Simulation summary

CsKNa₂Li₁₂Si₄O₁₆ (I4/m, no. 87) / DFT-r2SCAN / main component Vzz of the EFG tensor at Si: 0.98 ×10²¹ V/m² / η of the EFG at Si: 0.58